Relaxed structures from a DFT study of these cases:
- interstitial C in PtSi (Pnma)
- C on Si's site in PtSi (Pnma)
- the rearranged defect that began as C on Pt's site in PtSi (Pnma)
- C at a vacancy of Pt near Pt on Si's site in PtSi (Pnma)

They can include metastable forms and reference structures, such as a clean host or a free molecule. Learned potentials proposed many of the starting structures, and made any amorphous part.

A periodic cell (CPt96Si96), relaxed in PBEsol:
193
Lattice="-11.1608 10.8233 0 11.1608 10.8233 0 0 -10.8233 -11.8373" pbc="T T T"
Si -0.982 9.939 -11.479
Si 4.596 6.342 -11.351
Si -0.986 -8.143 -11.333
Si -0.991 -4.518 -11.342
Si 4.585 -4.495 -11.339
Si -6.534 -0.879 -11.323
Si -0.997 -0.889 -11.334
Si 4.538 -0.888 -11.306
Si -6.557 2.722 -11.347
Si -0.99 2.734 -11.343
Si 4.569 2.74 -11.341
Si -0.999 6.362 -11.33
Pt -2.806 -6.376 -10.735
Pt 2.78 -6.356 -10.704
Pt -2.798 -2.772 -10.728
Pt 2.758 -2.744 -10.693
Pt -8.37 0.875 -10.696
Pt -2.799 0.864 -10.719
Pt 2.748 0.874 -10.691
Pt -2.805 4.469 -10.722
Pt 2.764 4.481 -10.705
Pt 2.785 8.074 -10.695
Pt -2.82 7.986 -10.557
Pt 8.336 1.023 -10.483
Pt -0.01 -6.31 -10.021
Pt -5.582 -2.662 -10.01
Pt -0.025 -2.679 -10.017
Pt 5.546 -2.675 -10.003
Pt -5.579 0.939 -10.011
Pt -0.03 0.941 -10.015
Pt 5.528 0.948 -10.002
Pt -5.594 4.544 -10.019
Pt -0.02 4.562 -10.022
Pt 5.557 4.553 -10.016
Pt -0.017 8.191 -10.031
Pt -0.01 11.692 -10.035
Si -3.782 -4.552 -9.404
Si 1.802 -4.541 -9.379
Si -3.772 -0.932 -9.396
Si 1.79 -0.921 -9.375
Si 7.388 -0.911 -9.379
Si -9.366 2.678 -9.378
Si -3.777 2.691 -9.395
Si 1.787 2.699 -9.374
Si 1.787 6.304 -9.377
Si 1.799 9.904 -9.384
Si 7.359 2.783 -9.288
Si -3.779 6.226 -9.32
Si -1.805 -2.756 -8.396
Si 3.769 -2.73 -8.372
Si -7.378 0.889 -8.384
Si -1.806 0.888 -8.384
Si 3.756 0.894 -8.367
Si 9.372 4.439 -8.404
Si -7.384 4.483 -8.385
Si -1.792 4.52 -8.39
Si 3.763 4.505 -8.386
Si 3.779 8.097 -8.384
Si -1.792 8.097 -8.34
Si -1.781 11.729 -8.316
Pt 0.02 -4.482 -7.754
Pt 5.604 -0.865 -7.755
Pt -5.571 2.748 -7.751
Pt 5.583 6.351 -7.755
Pt -5.567 -0.858 -7.739
Pt 0.021 -0.866 -7.739
Pt 0.011 2.739 -7.738
Pt 5.561 2.748 -7.725
Pt -5.578 6.344 -7.734
Pt 0.009 6.357 -7.739
Pt 0.005 9.945 -7.736
Pt 0.018 13.532 -7.741
Pt -2.762 -0.958 -7.107
Pt 2.812 -0.936 -7.057
Pt -8.359 2.668 -7.052
Pt -2.775 2.715 -7.112
Pt 2.789 2.692 -7.052
Pt 8.388 6.202 -7.133
Pt -8.358 6.264 -7.054
Pt 2.789 6.286 -7.053
Pt 2.796 9.888 -7.066
Pt 8.383 2.691 -6.992
Pt -2.775 6.265 -7.013
Pt -2.773 9.891 -7.023
Si 1.003 -2.693 -6.435
Si -4.606 0.936 -6.448
Si 0.985 0.92 -6.413
Si 6.581 0.923 -6.425
Si -10.17 4.518 -6.419
Si -4.595 4.525 -6.404
Si 0.977 4.529 -6.406
Si 6.562 4.533 -6.407
Si -4.579 8.137 -6.428
Si 0.989 8.135 -6.41
Si 6.544 8.129 -6.45
Si 0.995 11.729 -6.41
Si 10.176 6.335 -5.456
Si -1.002 -0.89 -5.419
Si -6.571 2.74 -5.424
Si -1.005 2.701 -5.42
Si 4.586 2.736 -5.414
Si -6.561 6.33 -5.424
Si -0.986 6.315 -5.399
Si 4.577 6.314 -5.437
Si -6.556 9.949 -5.431
Si -0.986 9.94 -5.407
Si 4.573 9.941 -5.429
Si -0.976 13.568 -5.399
Pt -2.812 0.913 -4.906
Pt 8.369 7.992 -4.942
Pt 2.791 0.886 -4.805
Pt -2.81 4.433 -4.767
Pt -8.389 4.465 -4.777
Pt 2.771 4.484 -4.777
Pt 8.358 4.501 -4.765
Pt -8.357 8.067 -4.802
Pt -2.802 8.065 -4.77
Pt 2.778 8.089 -4.775
Pt -2.801 11.701 -4.766
Pt 2.788 11.684 -4.777
Pt 0.033 -2.683 -4.126
Pt -0.008 0.935 -4.095
Pt -0.026 4.523 -4.086
Pt -5.596 4.563 -4.095
Pt 5.569 4.552 -4.095
Pt -0.015 8.147 -4.092
Pt 5.555 8.138 -4.102
Pt -5.578 8.163 -4.11
Pt -5.578 11.773 -4.106
Pt -0.012 11.771 -4.094
Pt 5.57 11.771 -4.085
Pt -0.017 15.404 -4.091
Si 7.152 9.902 -3.671
Si 1.89 -0.923 -3.508
Si 1.802 2.687 -3.457
Si -9.353 6.297 -3.456
Si -3.765 6.27 -3.461
Si 1.794 6.298 -3.453
Si 7.405 6.346 -3.46
Si -3.762 9.901 -3.469
Si 1.785 9.906 -3.458
Si -3.768 13.53 -3.46
Si 1.797 13.509 -3.453
Si -3.739 2.617 -3.435
Si 9.403 8.184 -2.561
Si -1.73 0.569 -2.459
Si 3.778 4.495 -2.461
Si -7.351 8.081 -2.473
Si -1.804 8.068 -2.457
Si 3.762 8.103 -2.451
C 8.52 9.78 -2.503
Si -7.353 11.72 -2.476
Si -1.801 11.713 -2.457
Si 3.763 11.713 -2.453
Si 3.772 15.315 -2.462
Si -1.804 15.367 -2.451
Si -1.818 4.379 -2.44
Pt 0.249 -0.855 -1.804
Pt 0.037 2.778 -1.801
Pt 5.599 6.337 -1.835
Pt -5.553 6.374 -1.833
Pt 0.013 6.352 -1.823
Pt -5.523 9.97 -1.831
Pt 0.001 9.964 -1.822
Pt 5.442 9.952 -1.768
Pt -5.551 13.575 -1.83
Pt 0.005 13.585 -1.829
Pt 5.6 13.617 -1.838
Pt 0.01 17.196 -1.812
Pt -2.732 2.429 -1.178
Pt -2.762 6.202 -1.159
Pt -2.771 17.21 -1.151
Pt 2.818 2.666 -1.138
Pt 2.802 6.282 -1.13
Pt -8.232 9.881 -1.144
Pt -2.764 9.868 -1.144
Pt 2.736 9.888 -1.122
Pt -2.768 13.517 -1.147
Pt 2.788 13.489 -1.132
Pt 2.8 17.103 -1.137
Si 1.019 0.949 -0.484
Si -4.586 4.535 -0.509
Si 0.995 4.538 -0.495
Si -4.579 8.135 -0.503
Si 0.975 8.13 -0.495
Si 6.541 8.09 -0.456
Pt 7.969 10.004 -0.543
Si -4.577 11.759 -0.504
Si 0.971 11.758 -0.498
Si 6.469 11.83 -0.45
Si -4.575 15.368 -0.51
Si 0.979 15.369 -0.507
Si 1.017 18.958 -0.483

A periodic cell (CPt96Si96), relaxed in PBEsol:
193
Lattice="-11.1608 10.8233 0 11.1608 10.8233 0 0 -10.8233 -11.8373" pbc="T T T"
Si -0.992 -8.095 -11.339
Si -0.999 -4.499 -11.345
Si 4.569 -4.484 -11.329
Si -6.548 -0.901 -11.331
Si -0.994 -0.883 -11.325
Si 4.568 -0.877 -11.323
Si -6.563 2.713 -11.328
Si -0.995 2.73 -11.339
Si 4.583 2.721 -11.329
Si -0.977 6.324 -11.335
Si 4.6 6.325 -11.345
Si -0.932 9.937 -11.312
Pt -2.8 4.461 -10.752
Pt -2.805 -6.392 -10.721
Pt 2.771 -6.351 -10.703
Pt -2.799 -2.755 -10.688
Pt 2.762 -2.743 -10.702
Pt 8.353 0.798 -10.683
Pt -8.369 0.859 -10.692
Pt -2.806 0.855 -10.692
Pt 2.77 0.861 -10.698
Pt 2.791 4.467 -10.697
Pt 2.801 8.078 -10.699
Pt -2.815 7.956 -10.621
Pt -0.015 -6.266 -10.011
Pt -5.574 -2.698 -10.018
Pt -0.028 -2.685 -10.029
Pt 5.544 -2.657 -9.999
Pt -5.59 0.918 -10.012
Pt 5.564 0.943 -10.014
Pt -0.023 0.951 -10.027
Pt 0.026 4.535 -10.021
Pt 5.572 4.55 -10.007
Pt -5.611 4.55 -10.013
Pt 0.004 8.151 -10.004
Pt -0.009 11.785 -10.007
Si -3.761 -4.551 -9.379
Si 1.788 -4.524 -9.373
Si 7.386 -0.973 -9.368
Si 1.783 -0.921 -9.381
Si -9.361 2.689 -9.375
Si -3.795 2.709 -9.43
Si 1.799 2.681 -9.366
Si 7.386 2.655 -9.387
Si 1.822 6.294 -9.372
Si 1.81 9.895 -9.372
Si -3.736 -0.929 -9.338
Si -3.799 6.228 -9.343
Si -1.769 4.604 -8.46
Si 3.753 -2.707 -8.373
Si -7.382 0.895 -8.377
Si 3.778 0.893 -8.379
Si -7.406 4.519 -8.382
Si 3.789 4.5 -8.373
Si 9.358 4.479 -8.397
Si -1.791 8.097 -8.367
Si 3.789 8.102 -8.379
Si -1.802 11.7 -8.382
Si -1.771 -2.665 -8.326
Si -1.787 0.932 -8.344
Pt -5.561 -0.93 -7.77
Pt 0.046 -0.858 -7.777
Pt -5.6 2.734 -7.773
Pt 0.013 -4.453 -7.732
Pt 5.592 -0.868 -7.743
Pt 0.02 2.685 -7.708
Pt 5.601 2.74 -7.741
Pt 0.032 6.33 -7.744
Pt 5.609 6.348 -7.733
Pt -5.59 6.35 -7.731
Pt 0.013 9.954 -7.746
Pt 0.003 13.575 -7.744
Pt -2.786 2.896 -7.248
Pt 2.795 -0.913 -7.054
Pt -8.378 2.695 -7.057
Pt 2.803 2.687 -7.061
Pt 8.388 2.66 -7.066
Pt -8.381 6.303 -7.054
Pt 2.815 6.294 -7.055
Pt 8.397 6.253 -7.09
Pt -2.773 9.891 -7.051
Pt 2.803 9.901 -7.056
Pt -2.696 -0.857 -7.003
Pt -2.776 6.316 -7.044
Si -4.75 0.9 -6.49
Si 0.906 -2.621 -6.372
Si 0.984 0.87 -6.365
Si 6.581 0.917 -6.427
Si -10.183 4.541 -6.421
Si -4.62 4.532 -6.42
Si 0.982 4.508 -6.412
Si 6.574 4.525 -6.418
Si -4.589 8.136 -6.417
Si 0.994 8.133 -6.419
Si 6.613 8.145 -6.417
Si 0.979 11.746 -6.431
Si -0.98 2.652 -5.408
Si 4.603 2.736 -5.427
Si -6.594 2.775 -5.437
Si -0.99 6.316 -5.417
Si 4.606 6.349 -5.421
Si -6.598 6.36 -5.42
Si 10.184 6.372 -5.421
Si -6.565 9.937 -5.43
Si -0.984 9.939 -5.424
Si 4.586 9.966 -5.434
Si -0.985 13.563 -5.426
Pt -3.046 1.416 -5.066
Si -1.363 -0.699 -4.944
Pt 2.902 0.896 -4.792
Pt 8.363 4.435 -4.794
Pt -8.404 4.486 -4.785
Pt -2.806 4.502 -4.788
Pt 2.782 4.509 -4.793
Pt 8.324 7.907 -4.773
Pt -8.411 8.094 -4.793
Pt -2.803 8.095 -4.775
Pt 2.78 8.093 -4.783
Pt -2.797 11.684 -4.784
Pt 2.728 11.7 -4.782
Pt -0.049 -2.607 -4.064
Pt 0.235 0.986 -4.061
Pt -0.017 4.524 -4.103
Pt -5.612 4.583 -4.084
Pt 5.571 4.555 -4.086
Pt -0.021 8.147 -4.101
Pt -5.589 8.163 -4.097
Pt 5.548 8.209 -4.098
Pt -5.553 11.762 -4.094
Pt -0.025 11.772 -4.1
Pt 5.454 11.812 -4.125
Pt -0.022 15.407 -4.097
C -2.557 0.015 -3.692
Si 1.839 -0.904 -3.468
Si -9.375 6.313 -3.46
Si -3.775 6.301 -3.462
Si 1.792 6.305 -3.463
Si -3.77 9.905 -3.451
Si 1.783 9.903 -3.46
Si -3.776 13.501 -3.457
Si 1.788 13.526 -3.453
Si 1.871 2.734 -3.443
Si -3.854 2.782 -3.395
Si 7.37 6.215 -3.418
Si 7.355 9.635 -3.254
Si -1.807 4.456 -2.467
Si 3.785 4.491 -2.461
Si -7.381 8.092 -2.478
Si -1.803 8.086 -2.459
Si 3.756 8.097 -2.461
Si -7.344 11.705 -2.456
Si -1.797 11.692 -2.461
Si -1.798 15.295 -2.469
Si 3.754 15.312 -2.462
Si 9.361 8.051 -2.411
Si 3.746 11.71 -2.449
Si -1.648 0.807 -2.344
Pt 0.084 -0.816 -1.772
Pt 0.034 2.777 -1.805
Pt -5.563 6.374 -1.823
Pt 0.005 6.355 -1.834
Pt 5.576 6.389 -1.818
Pt -5.549 9.957 -1.818
Pt 0.008 9.963 -1.823
Pt 5.544 9.998 -1.791
Pt -5.552 13.574 -1.814
Pt 0.003 13.582 -1.831
Pt 5.555 13.599 -1.801
Pt 0.017 17.19 -1.806
Pt -2.771 2.583 -1.152
Pt 2.82 2.655 -1.129
Pt -2.776 6.247 -1.141
Pt 2.795 6.268 -1.139
Pt -8.319 9.871 -1.139
Pt -2.769 9.869 -1.13
Pt 2.78 9.879 -1.133
Pt -2.769 13.467 -1.148
Pt 2.778 13.485 -1.124
Pt -2.786 17.037 -1.132
Pt 2.807 17.096 -1.137
Pt 8.389 9.713 -0.954
Si 1.017 0.958 -0.47
Si -4.6 4.539 -0.492
Si 0.987 4.553 -0.49
Si -4.575 8.133 -0.488
Si 0.975 8.131 -0.499
Si -4.58 11.74 -0.492
Si 6.58 11.744 -0.504
Si 0.976 11.752 -0.495
Si -4.618 15.368 -0.496
Si 1.002 15.353 -0.501
Si 1.014 18.955 -0.482
Si 6.545 8.136 -0.449

A periodic cell (CPt96Si96), relaxed in PBEsol:
193
Lattice="-11.1608 10.8233 0 11.1608 10.8233 0 0 -10.8233 -11.8373" pbc="T T T"
Si -6.62 -0.902 -11.376
Si -0.999 -8.12 -11.332
Si -0.992 -4.501 -11.323
Si 4.596 -4.505 -11.338
Si -0.995 -0.902 -11.319
Si 4.597 -0.902 -11.337
Si -6.572 2.699 -11.342
Si -0.992 2.697 -11.323
Si 4.596 2.702 -11.338
Si -0.999 6.316 -11.332
Si 4.588 6.321 -11.342
Si -1 9.921 -11.314
Pt -2.807 -6.303 -10.703
Pt 2.788 -6.321 -10.704
Pt -2.807 -2.701 -10.699
Pt 2.776 -2.698 -10.685
Pt -8.394 0.883 -10.729
Pt -2.807 0.897 -10.699
Pt 2.776 0.894 -10.685
Pt 8.364 0.898 -10.703
Pt -2.807 4.499 -10.703
Pt 2.788 4.518 -10.704
Pt -2.797 8.121 -10.703
Pt 2.766 8.136 -10.729
Pt -0.011 -6.33 -10.021
Pt -5.604 -2.691 -10.029
Pt -0.014 -2.697 -9.977
Pt 5.568 -2.704 -10.014
Pt -5.604 0.887 -10.029
Pt -0.014 0.893 -9.977
Pt 5.568 0.901 -10.014
Pt -5.591 4.506 -10.022
Pt -0.011 4.526 -10.021
Pt 5.57 4.514 -10.022
Pt -0.012 8.112 -9.995
Pt -0.012 11.73 -9.995
Si -3.793 -4.499 -9.389
Si 1.817 -4.521 -9.379
Si -3.768 -0.902 -9.359
Si 7.378 -0.902 -9.379
Si -9.364 2.696 -9.388
Si -3.793 2.696 -9.389
Si 1.817 2.717 -9.379
Si 7.38 2.706 -9.387
Si -3.781 6.313 -9.387
Si 1.797 6.323 -9.388
Si 1.784 9.921 -9.385
Si 1.78 -0.902 -9.336
Si -1.796 -2.708 -8.362
Si 3.78 -2.703 -8.37
Si -7.385 0.89 -8.395
Si -1.796 0.904 -8.362
Si 3.78 0.899 -8.37
Si -7.373 4.494 -8.388
Si -1.812 4.515 -8.396
Si 3.788 4.525 -8.388
Si 9.348 4.504 -8.396
Si -1.805 8.118 -8.38
Si 3.776 8.13 -8.395
Si -1.805 11.725 -8.38
Pt 0.01 -4.564 -7.785
Pt -5.571 -0.902 -7.751
Pt -5.575 2.694 -7.753
Pt 0.01 2.76 -7.785
Pt 5.586 6.326 -7.753
Pt 5.594 -0.902 -7.744
Pt 5.599 2.708 -7.749
Pt -5.562 6.311 -7.749
Pt 0.013 6.328 -7.739
Pt 0.013 9.921 -7.732
Pt 0.013 13.515 -7.739
Pt 0.032 -0.902 -7.619
Pt -2.744 -0.902 -7.053
Pt -8.354 2.692 -7.065
Pt -2.805 2.704 -7.069
Pt 2.817 2.725 -7.066
Pt 8.378 2.705 -7.06
Pt -8.343 6.294 -7.066
Pt -2.783 6.314 -7.06
Pt 2.807 6.328 -7.065
Pt 8.355 6.316 -7.069
Pt -2.778 9.921 -7.058
Pt 2.794 9.921 -7.062
Pt 2.809 -0.902 -7.035
Si 0.998 -2.788 -6.425
Si -4.578 0.892 -6.424
Si 6.574 0.903 -6.421
Si 0.998 0.985 -6.425
Si -10.158 4.481 -6.421
Si -4.603 4.504 -6.424
Si 1.002 4.538 -6.421
Si 6.558 4.516 -6.424
Si -4.586 8.116 -6.421
Si 0.992 8.124 -6.41
Si 6.583 8.127 -6.424
Si 0.992 11.719 -6.41
Si -1.012 2.907 -5.51
Si 10.149 6.112 -5.51
Si -6.565 2.69 -5.429
Si 4.616 2.732 -5.43
Si -6.545 6.288 -5.43
Si 4.596 6.329 -5.429
Si -0.999 6.37 -5.434
Si -6.555 9.921 -5.425
Si -0.997 9.921 -5.422
Si 4.596 9.921 -5.434
Si -0.999 13.472 -5.434
Si -0.993 -0.902 -5.295
Pt -2.784 0.878 -4.773
Pt 2.831 0.969 -4.809
Pt -8.383 4.49 -4.78
Pt -2.815 4.509 -4.789
Pt 2.778 4.529 -4.78
Pt 8.346 4.51 -4.789
Pt -8.329 8.05 -4.809
Pt -2.804 8.121 -4.781
Pt 2.783 8.124 -4.783
Pt 8.377 8.141 -4.773
Pt -2.804 11.721 -4.781
Pt 2.783 11.718 -4.783
Pt -0.018 -3.107 -4.203
Pt -0.018 1.303 -4.203
Pt -5.594 4.496 -4.097
Pt 5.567 4.523 -4.097
Pt -0.013 4.648 -4.079
Pt -5.578 8.116 -4.098
Pt -0.009 8.148 -4.084
Pt 5.587 8.121 -4.106
Pt -5.578 11.727 -4.098
Pt -0.009 11.694 -4.084
Pt 5.587 11.722 -4.106
Pt -0.013 15.194 -4.079
C 0.18 -0.902 -3.838
Si 1.972 -0.902 -3.612
Si -3.775 2.7 -3.462
Si -3.784 6.316 -3.453
Si 7.386 6.319 -3.462
Si 7.404 9.921 -3.459
Si -3.784 13.526 -3.453
Si 1.802 2.756 -3.448
Si -9.359 6.264 -3.448
Si 1.81 6.338 -3.444
Si -3.792 9.921 -3.443
Si 1.809 9.921 -3.444
Si 1.81 13.505 -3.444
Si -1.778 0.96 -2.481
Si -1.807 4.526 -2.458
Si 3.789 4.522 -2.457
Si -7.392 8.09 -2.48
Si -1.804 8.126 -2.454
Si 3.799 8.123 -2.463
Si 9.383 8.059 -2.481
Si -1.804 11.716 -2.454
Si 3.799 11.719 -2.463
Si -7.392 11.753 -2.48
Si -1.807 15.317 -2.458
Si 3.789 15.321 -2.457
Pt 0.001 2.782 -1.782
Pt -5.568 6.307 -1.825
Pt 5.597 6.325 -1.827
Pt 0.022 6.37 -1.791
Pt -5.614 9.921 -1.827
Pt 0.02 9.921 -1.798
Pt 5.603 9.921 -1.828
Pt -5.568 13.536 -1.825
Pt 0.022 13.473 -1.791
Pt 5.597 13.517 -1.827
Pt 0.001 17.061 -1.782
Pt -0.094 -0.902 -1.729
Pt -8.443 9.921 -1.235
Pt 8.351 9.921 -1.162
Pt -2.792 2.719 -1.128
Pt 2.807 2.709 -1.14
Pt -2.775 6.318 -1.134
Pt 2.811 6.319 -1.129
Pt -2.786 9.921 -1.132
Pt 2.814 9.921 -1.128
Pt -2.775 13.525 -1.134
Pt 2.811 13.524 -1.129
Pt -2.792 17.123 -1.128
Pt 2.807 17.133 -1.14
Si 0.964 0.922 -0.5
Si -4.592 4.51 -0.505
Si 0.994 4.548 -0.481
Si -4.597 8.126 -0.505
Si 0.995 8.14 -0.466
Si 6.582 8.12 -0.499
Si -4.597 11.717 -0.505
Si 0.995 11.703 -0.466
Si 6.582 11.722 -0.499
Si -4.592 15.333 -0.505
Si 0.994 15.295 -0.481
Si 0.964 18.92 -0.5

A periodic cell (CPt96Si95), relaxed in PBEsol:
192
Lattice="-11.1608 10.8233 0 11.1608 10.8233 0 0 -10.8233 -11.8373" pbc="T T T"
Si -0.972 6.324 -11.363
Si -0.972 9.911 -11.363
Si -0.997 -8.118 -11.342
Si -0.998 -4.506 -11.334
Si 4.59 -4.512 -11.342
Si -6.563 -0.903 -11.334
Si -0.998 -0.906 -11.334
Si 4.59 -0.899 -11.342
Si -6.561 2.706 -11.341
Si -0.997 2.706 -11.342
Si 4.599 2.706 -11.341
Si 4.598 6.314 -11.334
Pt 8.361 0.798 -10.75
Pt -2.8 4.614 -10.75
Pt -2.801 -6.365 -10.709
Pt 2.773 -6.304 -10.693
Pt -2.803 -2.706 -10.701
Pt 2.771 -2.706 -10.697
Pt -8.38 0.905 -10.697
Pt 2.773 0.892 -10.693
Pt -2.801 0.953 -10.709
Pt 2.781 4.507 -10.697
Pt -2.774 8.117 -10.706
Pt 2.779 8.117 -10.706
Pt -0.018 -6.295 -10.005
Pt -5.589 -2.706 -10.013
Pt -0.014 -2.706 -9.997
Pt 5.564 -2.706 -10.018
Pt -5.589 0.896 -10.015
Pt -0.018 0.883 -10.005
Pt 5.573 0.911 -10.018
Pt -5.588 4.501 -10.018
Pt -0.019 4.493 -10.013
Pt 5.572 4.516 -10.015
Pt 0.001 8.117 -10.013
Pt -0.019 11.742 -10.013
Si -3.776 -4.528 -9.385
Si 1.791 -4.502 -9.357
Si -3.776 -0.884 -9.385
Si 1.791 -0.909 -9.357
Si 7.373 -0.93 -9.377
Si -9.362 2.711 -9.375
Si 1.799 2.701 -9.375
Si 7.388 2.653 -9.397
Si -3.772 2.759 -9.397
Si -3.788 6.342 -9.377
Si 1.8 6.313 -9.384
Si 1.8 9.922 -9.384
Si -1.805 -2.706 -8.373
Si 3.772 -2.706 -8.376
Si -7.378 0.908 -8.379
Si -1.8 0.904 -8.376
Si 3.782 0.893 -8.379
Si -7.379 4.519 -8.379
Si -1.803 4.524 -8.394
Si 3.783 4.503 -8.379
Si 9.361 4.507 -8.376
Si -1.79 8.117 -8.386
Si 3.776 8.117 -8.384
Si -1.803 11.711 -8.394
Pt 0.018 -4.492 -7.7
Pt -5.566 -0.901 -7.743
Pt 0.018 -0.92 -7.7
Pt 5.59 -0.901 -7.743
Pt -5.561 2.707 -7.747
Pt 0.015 2.694 -7.739
Pt 5.6 2.705 -7.747
Pt -5.571 6.313 -7.743
Pt 0.015 6.306 -7.745
Pt 5.595 6.313 -7.743
Pt 0.015 9.929 -7.745
Pt 0.015 13.541 -7.739
Pt -2.774 -0.894 -7.061
Pt -8.355 2.714 -7.055
Pt -2.772 2.719 -7.067
Pt 2.806 2.697 -7.055
Pt 8.389 2.693 -7.067
Pt -2.778 6.32 -7.06
Pt 2.803 6.309 -7.06
Pt 8.387 6.306 -7.061
Pt -2.778 9.915 -7.06
Pt 2.803 9.926 -7.06
Pt 2.803 -0.904 -7.046
Pt -8.358 6.316 -7.046
Si -4.591 0.907 -6.425
Si 0.989 0.901 -6.408
Si 6.571 0.899 -6.417
Si -10.172 4.511 -6.408
Si -4.59 4.512 -6.417
Si 0.987 4.504 -6.418
Si 6.57 4.505 -6.425
Si -4.592 8.117 -6.415
Si 0.988 8.117 -6.426
Si 6.551 8.117 -6.434
Si 0.987 11.731 -6.418
Si 0.901 -2.706 -6.282
Si -1.018 -0.903 -5.383
Si -6.571 2.714 -5.426
Si -0.992 2.709 -5.42
Si 4.59 2.698 -5.426
Si -6.571 6.32 -5.415
Si -0.992 6.315 -5.424
Si 4.582 6.306 -5.422
Si 10.142 6.314 -5.383
Si -6.571 9.915 -5.415
Si -0.992 9.92 -5.424
Si 4.582 9.929 -5.422
Si -0.992 13.526 -5.42
Pt -2.809 0.906 -4.791
Pt 2.777 0.897 -4.775
Pt -8.384 4.514 -4.775
Pt -2.801 4.512 -4.786
Pt 2.771 4.506 -4.783
Pt 8.352 4.506 -4.791
Pt -8.419 8.117 -4.778
Pt -2.803 8.117 -4.781
Pt 2.765 8.117 -4.787
Pt 8.26 8.117 -4.781
Pt -2.801 11.723 -4.786
Pt 2.771 11.729 -4.783
Pt -0.011 0.914 -4.09
Pt -5.593 4.514 -4.098
Pt -0.017 4.519 -4.096
Pt 5.558 4.498 -4.097
Pt -5.586 8.117 -4.096
Pt -0.019 8.117 -4.099
Pt 5.534 8.117 -4.087
Pt -5.593 11.721 -4.098
Pt -0.017 11.716 -4.096
Pt 5.558 11.737 -4.097
Pt -0.011 15.321 -4.09
Pt -0.304 -2.706 -3.901
Si 1.774 -0.923 -3.466
Si -3.778 2.705 -3.461
Si 1.8 2.705 -3.455
Si -9.387 6.334 -3.466
Si -3.776 6.311 -3.458
Si 1.795 6.313 -3.457
Si 7.35 6.3 -3.48
Si -3.776 9.924 -3.458
Si 1.795 9.921 -3.457
Si 7.35 9.935 -3.48
Si -3.778 13.53 -3.461
Si 1.8 13.53 -3.455
C 9.166 8.117 -2.639
Si -1.801 0.82 -2.452
Si -1.805 4.482 -2.454
Si 3.776 4.511 -2.459
Si -7.385 8.117 -2.479
Si -1.802 8.117 -2.454
Si 3.768 8.117 -2.456
Si -7.382 11.722 -2.462
Si 3.776 11.724 -2.459
Si -1.805 11.753 -2.454
Si 3.778 15.336 -2.462
Si -1.801 15.415 -2.452
Pt 0.071 -0.826 -1.787
Pt 0.019 2.738 -1.819
Pt -5.558 6.315 -1.821
Pt 0.009 6.321 -1.819
Pt 5.606 6.294 -1.818
Pt -5.558 9.92 -1.821
Pt 0.009 9.914 -1.819
Pt 5.606 9.941 -1.818
Pt -5.566 13.509 -1.826
Pt 0.019 13.497 -1.819
Pt 5.595 13.549 -1.826
Pt 0.071 17.061 -1.787
Pt 8.494 9.668 -1.291
Pt -2.667 17.39 -1.291
Pt -2.771 2.622 -1.152
Pt -2.771 13.613 -1.152
Pt 2.809 2.706 -1.13
Pt -2.777 6.294 -1.133
Pt 2.797 6.315 -1.135
Pt -8.327 9.912 -1.135
Pt -2.777 9.941 -1.133
Pt 2.797 9.92 -1.135
Pt 2.809 13.529 -1.13
Pt 2.834 17.147 -1.135
Si 1.002 0.938 -0.484
Si -4.583 4.506 -0.498
Si 0.99 4.522 -0.491
Si -4.584 8.117 -0.497
Si 0.983 8.117 -0.49
Si 6.563 8.117 -0.508
Si -4.583 11.729 -0.498
Si 0.99 11.712 -0.491
Si 6.583 11.716 -0.519
Si -4.577 15.342 -0.519
Si 1.002 15.297 -0.484
Si 0.995 18.941 -0.523
